With rev-vdW-DF2, we obtain for a 6-layer stack of BN in Ab Bc Ca Ab Ca Ab stacking (sites lettered from the bottom, anions in capitals) (remark: not checked against measurements; this method probably binds layers somewhat too strongly) an interlayer E_bind (per interface) of 21.42 meV Å⁻².
Calculations on a-In-Sn-Zn-O (In:Sn:Zn = 4:1:1) containing an H_i defect (N = 150 atoms, sample 2) with HSE06 + transition-state theory with r2SCAN prefactors (remark: a learned potential made the glass; the activation energy is too high, to judge by measurements on In-Ga-Zn oxides) yield an Arrhenius activation energy of the defect diffusivity (q = +1, 100–400 °C) of 1.13 eV and a log10 of the Arrhenius prefactor of the diffusivity in cm²/s for charge +1 between 100 and 400 °C of -1.3.
Calculations on an O atom (bonded to 2 In, 1 Ga and 1 Zn at 1.87 to 2.20 Å) in a-In–Ga–Zn–O with cation ratio In:Ga:Zn = 2:1:3 (pristine structure from quench run 4) with DFT-r2SCAN (remark: such values missed their lab check; a learned potential made the glass) yield a C_Q (e²qQ/h) of ¹⁷O of 2.65 MHz and an electric-field-gradient (EFG) asymmetry η of 0.86.
Calculations on tetragonal HfO2:Ba,Nb (P42/nmc, 6.25% Ba and 12.5% Nb relative to all cations) (zero stress, one Hf26Nb4Ba2O64 special quasirandom structure (SQS)) with DFT (LDA) (remark: the same calculation in r2SCAN+rVV10 missed its lab check; the tetragonal cell is distorted, and is tetragonal only on average) yield a ΔE vs. Pca2_1 of 22.2 meV per formula unit.
With HSE06 on r2SCAN+rVV10 geometries, we obtain for tetragonal (P42/nmc) Hf0.5Zr0.5O2 with Sn on 6.25% of the cation sites (clamped to the polar phase's (111) plane at 0% biaxial strain, in its own lowest orientation, one quasi-random Hf15Zr15Sn2O64 cell) (remark: not checked against measurements) an offset of the highest occupied level from that of the polar Pca2_1 film, aligned at the anions of -0.15 eV and a lowest unoccupied level relative to that of the polar Pca21 film, aligned at the anions of 0.22 eV.
Calculations on Os at the Ga position in β-Ga2O3 (space group C2/m) (charge +1, spin 1, on the Ga site with 6 O at a mean 2.00 Å, about Cs symmetry) with PBEsol on HSE06 geometries yield a N↑ − N↓ summed over all Ga atoms of 0.05 electrons, a N↑ − N↓ summed over all O atoms of 0.59 electrons and a N↑ − N↓ summed over all Os atoms of 1.36 electrons.
Calculations on the Mg-C pair (Mg(Hf)–C(O)) in HfZrO4 (space group Pc) (polar o-phase, alternating Hf/Zr (001) layers, q = -1, 3-coordinate O site, defect point group C1) with HSE06 at r2SCAN's lattice yield a d(C–O) at the defect of 1.392 Å.
With DFT-PBEsol, we obtain for the band of the symmetric Ru-C stretch of CH3 bonded to three Ru (one mode per cell) at the reacting site after the step AlMe3 → AlMe2* + Me* on O/Ru(0001) at θ = 1/4 ML, hcp hollow sites, (2×2) (A_cell = 1.0 nm²) (remark: the product may have lower forms) a mean internuclear distance r of the bonds taking part in the stretch of 2.272 Å.
With RPBE ΔSCF on r2SCAN+rVV10 geometries, we obtain for a C atom (in C3NiO3; bonded to O and Ni, and to Pt of the surface; one of 2 alike) of the adsorbed product of the step Ni(CO)4 → Ni(CO)3* + CO* on uncovered (111) face of platinum (areal coverage of 0.94 per square nanometer) (remark: its lab check passed, but had no case like this; the program warned about the relaxation's electronic state; the product may have lower forms) a C 1s core-level binding energy relative to EF (calibrated against one experimental peak) of 285.82 eV.
With DFT-r2SCAN, we obtain for the Σ7 (321) symmetric tilt boundary about [-111] in CsCl-type NiAl with copper in place of nickel (number of solute atoms per unit GB area = 1.09 nm⁻²) a minimum Cu–Al separation of 2.42 Å, a minimum Cu–Ni separation of 2.58 Å, a net Bader charge of the Cu solute atom of -1.01 e and an expansion normal to the boundary relative to the clean boundary of 0.04 Å.
Calculations on the etch step (*Si)(*SiH)2SiH + Br2(g) → (*Si)(*SiH)2SiBr + HBr(g) (Br2 replacing H) on Si(110), with one H on each top Si atom (1.25 nm² cell) with r2SCAN+rVV10 yield an equilibrium length of the product's new Si-Br bond of 2.26 Å.
Calculations on the 48 Zn atoms in amorphous In-Zn-O with In:Zn = 1:2 (pristine structure from quench run 7) with DFT-r2SCAN (remark: not checked against measurements; a learned potential made the glass) yield a mean Zn 1s core-level binding-energy shift in the initial-state approximation for the 36 sites bonded to 4 O, with respect to the mean of all Zn sites of 0.00 eV and a mean Zn 1s core-level binding-energy shift in the initial-state approximation for the 10 sites bonded to 5 O, with respect to the mean of all Zn sites of -0.11 eV.
With r2SCAN on HSE06 geometries, we obtain for the Ti-Be pair (Ti(Si)–Be(Si)) in 4H-SiC (4H polytype, charge 0, spin 1, on the hexagonal site of Si and the quasi-cubic site of Si, about Cs symmetry, nucleus: Ti with 4 C at 1.99 to 2.06 Å, part of the defect, 4.33 Å from the atom with the most spin) a ∫(ρ↑ − ρ↓) dV over the atom's Voronoi cell of 0.098 electrons.
Calculations on AlCl3/Al-terminated Al3Ta(110) with an F precoverage of 8.6 nm⁻² (lateral cell area: 1.4 nm²) with optB88-vdW//rev-vdW-DF2 (remark: the same calculation in rev-vdW-DF2 missed its lab check on clean surfaces; the surface itself rearranges) yield a chemisorption or physisorption energy (negative if bound) of -1.59 eV.
Calculations on InAs (space group F-43m) (pure shear stress on the (111) plane in the [-1-12] direction) with DFT-PBEsol yield a true shear stress at a shear strain of 21% of 4.90 GPa, a true shear stress at a shear strain of 24.5% of 5.48 GPa, a true shear stress at a shear strain of 28% of 5.81 GPa, a true shear stress at a shear strain of 30% of 5.87 GPa, a true shear stress at a shear strain of 31.5% of 5.84 GPa and a true shear stress at a shear strain of 33.2% of 5.70 GPa.
With ωB97X-D3(BJ), we obtain for gaseous NbCl5(NCMe)⁻ (doublet, in loosely held pieces, anion of: (acetonitrile)pentachloroniobium) a smallest Nb–Cl separation of 2.305 Å and a r(Nb-N) of 6.804 Å.
Calculations on the reaction MoO2I2* + Zn* → MoO2I* + ZnI* on Mo(110) precovered with 14.3 Zn per nm² (lateral cell area: 1.12 nm²) with rev-vdW-DF2 (remark: this method missed its lab check on clean surfaces' barriers; an adsorbed state may be short-lived; it may split as it lands; no saddle, as the path falls straight to the products) yield a barrier along the proposed path, relative to the separately adsorbed reactants of 0.02 eV.
With DFT-HSE06, we obtain for the Sr-Cl pair (Sr(Zr)–Cl(O)) in monoclinic ZrO2 (space group P21/c) (charge -2, spin 1/2, on the O site with 3 Zr at a mean 2.09 Å, about C1 symmetry, nucleus: Zr with 7 O at 2.05 to 2.27 Å, 5.57 Å from the atom with the most spin) (remark: hardly checked against measurements for such a metal; much of the isotropic part may be the PAW potential's error; the isotropic part is numerically unsure by about 3 MHz; the orbital term is left out, and may be large; the isotropic part lacks core polarization) an isotropic hyperfine parameter a for zirconium-91 of -5.35 MHz.
Calculations on the Nb-La pair (Nb(Hf)–La(Hf)) in monoclinic HfO2 (charge +1, spin 1/2, about C1 symmetry, nucleus: Hf with 7 O at 2.03 to 2.28 Å, 2.21 Å from the atom with the most spin) with DFT-HSE06 (remark: the isotropic part lacks core polarization) yield an isotropic component of the ¹⁷⁷Hf hyperfine tensor of 2.20 MHz and a ¹⁷⁷Hf anisotropic hyperfine parameter b (A∥ = a + 2b) of 2.81 MHz.
Calculations on the gas-phase dissociative electron attachment e⁻ + ScEt2(OH) → ScEt(OH)⁻ + C2H5 with ωB97M-V//ωB97X-D3(BJ) (remark: not checked against measurements) yield a reaction threshold energy from thermochemistry at 0 K of 2.13 eV.
With DFT (LDA), we obtain for the P21/c monoclinic phase of HfO2 with Ce dopants occupying 12.5% of cation sites (film constrained in plane to the (001) net of the polar phase, biaxially strained by +2%, own lowest-energy orientation, alloy modeled by one Hf28Ce4O64 SQS) (remark: not checked against measurements) an energy above the polar Pca2_1 film of -52.2 meV per formula unit.
Calculations on an O atom (of a hydroxyl; neighbours In at 2.28 Å (which has 6 O), In at 2.29 Å (6 O), In at 2.45 Å (6 O); H at 0.996 Å; 1.0 Å from the defect) at interstitial H (charge -1; as a hydroxyl; nearest metals In at 2.6 Å, In at 2.8 Å, In at 2.8 Å, In at 2.8 Å and In at 2.8 Å) in amorphous In-Zn oxide (In:Zn = 5:1) with DFT-r2SCAN (remark: not checked against measurements; a learned potential made the glass; it may ionize in a larger cell; metals trap two of the electrons, and in HSE06 such forms are almost never as stable as charge +1; includes a lasting rearrangement of the glass; without the cell's charged background, about 0.2 eV higher per unit of positive charge; with the core hole its sign may differ) yield an initial-state ΔBE(O 1s) vs. the O mean in the defect-free film of 0.68 eV and a ΔEB(O 1s, initial state) with respect to the same site in the defect-free cell of 1.09 eV.
Calculations on CH2CCH(ads) → CHCCH(ads) + H(ads) on RuAl(110) with mixed Al/Ru termination with optB88-vdW//rev-vdW-DF2 (remark: the same calculation in rev-vdW-DF2 missed its lab check) yield an Ea from the adsorbed reactant of 0.80 eV.
Calculations on an In atom (bonded to 6 O; 2.60 Å from the defect) at interstitial H (charge +1; as a hydroxyl; nearest metals In at 2.5 Å, In at 2.5 Å, In at 2.6 Å, In at 2.9 Å and Ga at 3.0 Å) in amorphous In-Ga-O with In:Ga = 2:1 with DFT-r2SCAN (remark: such values missed their lab check, which had only other elements; a learned potential made the glass) yield a ¹¹⁵In quadrupole coupling C_Q (eQV_zz/h) of 280 MHz and an electric-field-gradient (EFG) asymmetry η of 0.64.
With DD-PBE0 on r2SCAN geometries, we obtain for an additional tungsten atom in the amorphous Zr2Al2O7 matrix (charge q = +1, EF − E_VBM = Eg/2, mean of the per-cell minimum-energy sites) (remark: not checked against measurements; a learned potential made the glass) a solution energy with a gas-phase W atom as reference of -4.29 eV.
With RPBE on r2SCAN+rVV10 geometries, we obtain for (0001)-oriented wurtzite Al0.67Sc0.33N between shorted (111)-oriented platinum electrodes (8 cation planes thick, ordered alloy with zigzag chains of the rarer cation, fcc Pt strained to fit the film, abrupt single-domain model, with Nb in place of the metal of the electrode's first plane at its top interface) (remark: not checked against measurements; an electrode reconstructed) a change in mean electron barrier of both interfaces on polarization reversal (Pup − P_down) of 0.18 eV and a Eup − E_down per unit area of 2.50 J/m^2.
With RPBE//r2SCAN+rVV10, we obtain for the reaction W(NtBu)2(NMe2)2 → W(NtBu)2(NMe2)* + NMe2* (dissociative adsorption) on bare TiN(100) (1.16 nm² cell) (remark: not checked against measurements) an adsorption energy of the reactant before it reacts (negative values mean binding) of 1.02 eV, an overall reaction energy, from the separated reactants to the product of 1.59 eV and a reaction energy for the lowest-energy site found, from separated reactants to product of 0.66 eV.
Calculations on O on As's site next to Zn on Ga's site in zinc-blende GaAs (space group F-43m) (charge 0, atom: As with 1 Zn at 2.38 Å and 3 Ga at 2.43 to 2.45 Å, 2.4 Å from the defect) with DFT-r2SCAN yield a ground-state Bader charge of As of -0.69 e and a change in As Bader charge relative to the perfect crystal of -0.02 e.
With DFT-r2SCAN, we obtain for the 60 Zn atoms in amorphous In-Zn oxide (In:Zn = 1:5) (defect-free, quenched sample 4) (remark: such values missed their lab check; a learned potential made the glass) an avg. ⁶⁷Zn QCC magnitude (C_Q, all sites) of 20.1 MHz, an average absolute ⁶⁷Zn NQCC (C_Q) across the 50 sites bonded to 4 O atoms of 20.6 MHz and an average absolute ⁶⁷Zn NQCC (C_Q) across the 9 sites bonded to 5 O atoms of 13.7 MHz.
Calculations on the reaction B(C2H5)3(g) → B(C2H5)2* + C2H5* (dissociative adsorption; B(C2H5)2 goes to the Ga adatom and C2H5 to the Ga rest atom) at an adatom and the nearest rest atom (bare Ga and bare Ga) on clean GaN(0001)-(2×2) surface with Ga adatoms (lateral cell area of 1.05 nm²) with transition-state theory on HSE06-D3(BJ)//r2SCAN+rVV10 (remark: r2SCAN+rVV10 missed its lab check on barriers) yield a log10 k_ads→TS (k in s⁻¹) at 700 °C of 9.6, a log10 k_ads→TS (k in s⁻¹) at 900 °C of 10.3 and a log10 k_ads→TS (k in s⁻¹) at 1100 °C of 10.7.
With DFT-r2SCAN, we obtain for an O atom (bonded to 1 In and 2 Zn; to 2 In and 2 Zn without the defect; 3.93 Å from the defect) at an O vacancy holding one H (charge -1; as H on metal; the missing O was bonded to 4 In; nearest metals In at 2.0 Å, In at 2.2 Å, In at 2.3 Å, In at 2.6 Å and Zn at 3.5 Å) in amorphous In-Zn-O with In:Zn = 2:1 (remark: such values missed their lab check; a learned potential made the glass; it may ionize in a larger cell; metals trap two of the electrons, and in HSE06 such forms are almost never as stable as charge +1; the sign means little, as η is near 1) a C_Q (e²qQ/h) of ¹⁷O of 3.47 MHz and an electric-field-gradient (EFG) asymmetry η of 0.92.
Calculations on a C atom (in C2H6O2Sb; bonded to 3 H and C) of the adsorbed product of the step O-Sb(OEt)2* + H2O → O-Sb(OH)(OEt)* + EtOH (earlier: Sb(OEt)3 binds at O-H and loses OEt as EtOH) on (101) surface of α-cristobalite SiO2 with a single-silanol density of 4.9 nm⁻² (areal coverage of 0.61 per square nanometer) with PBEsol ΔSCF on r2SCAN+rVV10 geometries (remark: its lab check passed, but had no case like this; the product may have lower forms; less sure, as electrons probably drifted into a level that the hole pulls down) yield an EB(C 1s) (adsorbate-free surface E_vac = 0, calibrated to one experimental line) of 290.60 eV.